DFT results

the aqueous cleavage of the In-O bond of InF2(H2O)-OIn(OH)2(H2O) (a cluster model of In2O3) by F⁻, 3 further explicit waters, etchant at 1 mol/L, a path on which the metal first binds the new group by ωB97M-V/SMD//B3LYP-D4 (remark: this method missed its lab check; includes the metal's uptake of water; the metal may hold too few waters; forms with a further bridge, which can be much lower, were left out) -> ΔG of the reactant complex vs. separated reactants (25 °C) -63.0 kJ mol⁻¹, Gibbs energy ΔG of the post-reactive complex relative to the reactants at infinite separation (25 °C) -42.1 kJ mol⁻¹
a-InGaO (In:Ga = 2:1), O atom (bonded to 2 In and 2 Ga; 3.97 Å from the defect) at an O vacancy (charge 0; the missing O was bonded to 1 In and 2 Ga; nearest metals Ga at 1.5 Å, In at 2.1 Å, Ga at 2.1 Å, In at 3.0 Å and In at 3.5 Å) by r²SCAN (remark: such values missed their lab check; a learned potential made the glass; the sign means little, as η is near 1) -> ¹⁷O quadrupole coupling constant (C_Q) 1.67 MHz, electric field gradient asymmetry parameter 0.92
dissociation of adsorbed SiHCl3 into SiCl3* and H* on Si-terminated NiSi2(111) bearing 5.2 CH2CHCH2 per nm², 1.15 nm² of surface per periodic cell by harmonic transition-state theory on r²SCAN+rVV10//rev-vdW-DF2 (remark: the same calculation in rev-vdW-DF2 missed its lab check on clean surfaces' barriers; the surface itself rearranges; the layer has a lower arrangement that the search missed; the search may have missed a lower arrangement of the layer; no saddle was found on the path; may be too fast, as any rise to the separated fragments isn't counted) -> log10 of the forward rate constant in s⁻¹ at 200 °C 2.2, log10 of the forward rate constant in s⁻¹ at 300 °C 4.2, log10 of the forward rate constant in s⁻¹ at 400 °C 5.7
bare Pt(111) substrate, ordered monolayer of the phosphonic acid C8H19O3P (R-PO(OH)2 → RPO3* + H2, R = octyl), surface density 5 molecules per nm², 1 in each cell by optB88-vdW on rev-vdW-DF2 geometries (remark: not checked against measurements; noisy by about 0.05 eV) -> work function of the unfunctionalized surface 5.99 eV
Cu (Fm-3m, no. 225), niobium atoms randomly occupying copper lattice sites, 2.9 for every 100 atomic sites of the perfect crystal by LDA on PBEsol geometries -> N(EF) 0.35 states/(eV atom)
cubic Y2O3 (Ia-3), Bi on Y's site, on the Y site with 6 O neighbours at a mean 2.28 Å, net spin 1 μB at charge +1 and 0 μB at charge 0 by HISS (remark: one charge is never the lowest (negative U); the host also self-traps holes; such values missed their lab check) -> photon energy of vertical emission on hole capture at charge 0, if radiative 1.05 eV, vertical photoionization energy for hole emission from charge state +1 3.37 eV
Ni(Me-amd) adsorbed on Al-terminated NiAl(100), Me-amd: N,N'-dimethylacetamidinate by rev-vdW-DF2 -> intra-adsorbate C–C bond length 1.53 Å
gaseous Rh(CH3CH2O)Cl2 by PBE0-D3(BJ)//ωB97X-D3(BJ) -> spin-state energy of the triplet with respect to the singlet 2.5 kJ mol⁻¹
ZrHfO4 (Cmmm, no. 65), Pd atom occupying a Zr lattice site (Pd(Zr)) by r²SCAN with HSE06 band edges (remark: less sure for a partly filled d or f shell; a charge may not be stable; the host's gap may be too narrow) -> acceptor ionization energy (0/−) 2.41 eV, (0/−) defect level below the bottom of the conduction band 2.89 eV, (−/2−) defect level above the top of the valence band 2.62 eV, (−/2−) defect level below the bottom of the conduction band 2.68 eV, (2−/3−) defect level above the top of the valence band 4.17 eV, (2−/3−) defect level below the bottom of the conduction band 1.12 eV
In2O3 (Ia-3) with Si on 1.56% of the In sites (4.8×10²⁰ cm⁻³), periodic array of neutral dopants, site beside 6 O, at the undoped r2SCAN lattice, site symmetry -3, no spin-orbit coupling by r²SCAN (remark: not checked against measurements; another form is close in energy, and other methods may prefer it) -> free-electron density normalized to the dopant density (n/N_dop) 1
a-In-Ga-Zn-O (In:Ga:Zn = 3:2:1) containing an O_i defect, mean across sites, EF at CBM, reservoir ½O2 by HSE (remark: a learned potential made the glass; not checked against measurements, and a related check on crystals missed) -> E_form, charge state -2 -0.80 eV
2H-WS2 (P63/mmc) with Sb on 1% of the S sites (3.7×10²⁰ cm⁻³), bulk layered crystal, periodic array of neutral dopants, at the undoped r2SCAN+rVV10 lattice, no spin-orbit coupling by TASK on r²SCAN+rVV10 geometries (remark: not checked against measurements) -> distance of EF below the VB edge (undoped host, equal number of holes, jellium countercharge) 0.279 eV
4H-SiC, Cl-F pair (Cl(C)–F(i)), at a hexagonal (h) C lattice site, total spin moment 0 μB in the 0 charge state and 1 μB in the -1 charge state, a metastable rather than ground state in the 0 charge state by HISS (remark: a lower electronic state was found; such values missed their lab check) -> relaxation energy in charge state 0, from the equilibrium geometry of charge state -1 0.70 eV, mean number of phonons emitted (Huang–Rhys factor) on relaxing in charge state 0 from the charge -1 geometry 14, accepting-mode phonon energy ħΩ for charge state 0, along the 0/-1 configuration coordinate 47 meV, relaxation energy in charge state -1, from the equilibrium geometry of charge state 0 0.56 eV, mean number of phonons emitted (Huang–Rhys factor) on relaxing in charge state -1 from the charge 0 geometry 11, accepting-mode phonon energy ħΩ for charge state -1, along the 0/-1 configuration coordinate 44 meV
N on O's site near the interface of amorphous Al2O3 on amorphous InGa3Zn2O8, 0.2 Å into the amorphous InGa3Zn2O8 from interface 1, at a site bonded to 1 Al + 1 Ga + 1 Zn, Fermi level at the VBM of amorphous InGa3Zn2O8, against N2 molecules and O2 molecules by HISS (remark: one site in one model; a nearby site is lower; a lower state of another sort isn't counted; includes a wider rearrangement of the stack; not converged with the cell's size; an unsure charge correction; its depth differs with its charge; not checked against measurements) -> E_form(q = +5) -5.85 eV
amorphous 2:3:1 indium-gallium-zinc oxide, Ga atom (bonded to 4 O; 2.53 Å from the defect) at interstitial H (charge -1; as H on metal; nearest metals Ga at 1.5 Å, Ga at 2.5 Å, Ga at 2.7 Å, In at 2.9 Å and In at 3.2 Å) by LAK on r²SCAN geometries (remark: such values missed their lab check; a learned potential made the glass; usually not the lowest form at this charge) -> ⁷¹Ga quadrupolar coupling constant C_Q -22.5 MHz
bare Al(111), band of the rock of CH3 bonded to N (the 2nd highest in wavenumber of 3 such; one mode per cell) at the reacting site before the step SiMe3* → SiMe2* + Me* (earlier: SiMe3(NMe2) dissociates at its bond to NMe2), 1.1 nm² cell by rev-vdW-DF2 (remark: such values missed their lab check in r2SCAN+rVV10) -> harmonic frequency 1121 cm⁻¹
a-Al2O3 on a-SiO2, Si atom (bonded to 3 O at 1.63 to 1.65 Å and 1 Si at 2.50 Å; 1.2 Å from the defect's centre; 3.8 Å into the amorphous SiO2 from the interface) at an O vacancy (charge 0; 2.9 Å into the amorphous SiO2 from the interface) in a stack by PBEsol ΔSCF on HSE06 geometries (remark: atoms' shifts narrowly missed their lab check; one small model of the interface; the frozen core made Si's shifts 12% too large in test molecules) -> Si 2p core-electron binding energy shift (ΔCEBE), zeroed at the interior average of the amorphous SiO2 film without the defect -0.53 eV, initial-state contribution to the Si 2p core-level shift relative to the mean line position inside defect-free amorphous SiO2 0.08 eV, ΔBE(Si 2p), final-state component, w.r.t. avg. BE inside defect-free a-SiO2 -0.61 eV
anatase TiO2 (I4_1/amd, no. 141), N-N pair (N(O)–N(O)), charge +1, spin 1/2, about Cs symmetry, nucleus: Ti with 5 O at 1.93 to 2.01 Å and 1 N at 2.05 Å, 2.05 Å from the atom with the most spin by PBEsol on HSE06 geometries (remark: hardly checked against measurements for such a metal; this charge is never the stable one; much of the isotropic part may be the PAW potential's error; the orbital term is left out, and may be large) -> ⁴⁷Ti isotropic hyperfine coupling constant 8.20 MHz
H loss from SiH3CH3* to give SiH2CH3* and H* on the Si-terminated (111) facet of C54-type TiSi2 already carrying 8.8 Si adatoms per nm², 1.36 nm² of surface per periodic cell by harmonic transition-state theory on RPBE//rev-vdW-DF2 (remark: the reactant is unbound in this method, so this means little) -> log10 of the forward rate constant in s⁻¹ at 200 °C 1.8, log10 of the forward rate constant in s⁻¹ at 300 °C 3.5, log10 of the forward rate constant in s⁻¹ at 400 °C 4.7
cubic perovskite TiSrO3, Pt at an interstitial site (Pt(i)) by r²SCAN with HSE06 band edges (remark: a lower state may be missing; a further charge may be stable) -> highest stable charge state 4 e, lower end of the stable charge-state range 0.00 e
amorphous In-Ga-Zn oxide (In:Ga:Zn = 1:4:1), Ga atom (bonded to 5 O; 2.72 Å from the defect) at interstitial H (charge +1; as a hydroxyl; nearest metals Ga at 2.4 Å, Ga at 2.4 Å, Ga at 2.7 Å, In at 3.1 Å and Ga at 3.1 Å) by LAK on r²SCAN geometries (remark: such values missed their lab check; a learned potential made the glass) -> ⁷¹Ga quadrupolar coupling constant C_Q -9.5 MHz
a-InGaO (In:Ga = 3:1), O atom (bonded to 4 In; 2.84 Å from the defect) at interstitial H (charge -1; as a hydroxyl; nearest metals Ga at 2.4 Å, In at 2.6 Å, In at 2.7 Å, In at 2.8 Å and In at 2.9 Å) by HSE06 on r²SCAN geometries (remark: such values missed their lab check; a learned potential made the glass; metals trap two of the electrons, and in HSE06 such forms are almost never as stable as charge +1; includes a lasting rearrangement of the glass) -> ¹⁷O quadrupole coupling constant (C_Q) 3.58 MHz
monoclinic ZrO2, Tc atom occupying a Zr lattice site (Tc(Zr)), net magnetization 2 μB (q = +1), 3 μB (q = 0) by HISS (remark: this method missed its lab check) -> (+/0) defect level above the top of the valence band 2.13 eV, donor ionization energy (+/0) 4.00 eV
rutile TiO2 with 2 Al_Ti and 1 V_O per 8-f.u. cell, lowest arrangement found, (101) film strained 50% of the way to the lattice of IrO2, space group P1 by r²SCAN+rVV10 (remark: not checked against measurements; the film keeps a shear from its dopants' order) -> in-plane strain ε∥ applied via the basal lattice parameter (> 0 for tension) -0.66 %, in-plane misfit strain from the c lattice constant (tensile positive) 3.51 %
F-covered Si(100)-p(2×1) with all dimers doubly occupied (one F per dimer Si), C atom (in C2H4; bonded to 2 H and C, and to Si of the surface; one of 2 alike) of reacted C2H4 (inserted into a surface Si-Si bond), adsorbed at an areal density of 0.85/nm² by PBEsol ΔSCF on r²SCAN+rVV10 geometries (remark: other products may be lower) -> EB(C 1s) (adsorbate-free surface E_vac = 0, calibrated to one experimental line) 290.44 eV
bare Cu2O(111), Cl atom (in Cl3Si; bonded to Si, and to Cu of the surface) of reacted SiCl4 (split into Cl3Si (on Cu and O) and Cl (on Cu)), coverage 0.81 per nm² by r²SCAN+rVV10 (remark: another termination may be more stable; the surface is metastable, as it has a lower form; includes a rearrangement of the slab; other products may be lower) -> Cl-Si bond distance 2.12 Å, length of the Cl-Cu bond to the substrate 2.24 Å, z − z(top heavy atom of the adsorbate-free surface) 1.5 Å
fcc Rh Σ9 (114)[1-10] symmetrical tilt grain boundary with Ge impurity, areal solute density 1/1.23 nm⁻² by RPBE (remark: only its sign in r2SCAN was checked against measurements; the fracture surfaces are metastable) -> ΔW_sep per solute atom (Rice-Wang), as-cleaved solute site, negative for embrittlement -0.93 eV
Ge(100)-(2×1):H (one H per dimer atom) with 0.8 O per nm² adsorbed, removal of one surface atom as Ge(g), simulation cell with a 1.28 nm² cross-section parallel to the surface by HSE06//r²SCAN+rVV10 (remark: not checked against measurements; an upper bound) -> energy of removal at the most favourable site found, using surface ligands where any are needed 5.15 eV
reactant complex of the gas-phase protolysis NbH3Cp2 + HI → NbH2Cp2I + H2, calculated as a singlet by ωB97X-D3(BJ) -> distance between the Nb and H atoms whose bond is broken in the reaction 1.75 Å, Nb-H Mayer bond order (bond broken by the reaction) 0.78, distance between the H and I atoms whose bond is broken in the reaction 1.66 Å, H-I Mayer bond order (bond broken by the reaction) 0.83, niobium–iodine distance for the bond that the reaction forms 4.32 Å, Nb–I Mayer BO (bond made in the reaction) 0.07
bare MgO(100) surface, band of the symmetric N-C stretch of CH3 bonded to N (one mode per cell) at the reacting site after the step SiMe3(NMe2) → SiMe3* + NMe2*, cell covering 1.4 square nanometres by r²SCAN+rVV10 (remark: such values missed their lab check in r2SCAN+rVV10; the product may have lower forms) -> harmonic frequency 955 cm⁻¹, vibrational wavenumber in the harmonic approximation with hydrogen exchanged for deuterium 829 cm⁻¹
amorphous Ga-Zn oxide (Ga:Zn = 5:1), O atom (bonded to 2 Ga and 1 Zn; 2.69 Å from the defect) at interstitial H (charge +1; as a hydroxyl; nearest metals Ga at 2.4 Å, Ga at 2.5 Å, Ga at 2.9 Å, Ga at 3.0 Å and Ga at 3.0 Å) by r²SCAN (remark: not checked against measurements; a learned potential made the glass; without the cell's charged background, about 0.2 eV higher per unit of positive charge; with the core hole its sign may differ) -> initial-state chemical shift of the O 1s binding energy from its mean in the defect-free film -0.27 eV, ΔEB(O 1s, initial state) with respect to the same site in the defect-free cell 0.25 eV
O vacancy with 2 La in place of 2 Hf beside it near the interface of orthorhombic HfO2(100) on amorphous SiO2, offset 0.7 Å from interface no. 1 toward the interior of the orthorhombic HfO2 by TASK (remark: one site in one model; includes a wider rearrangement of the stack; the same calculation in HSE06 missed its lab check) -> Et − EV (0/-2, o-HfO2) 4.88 eV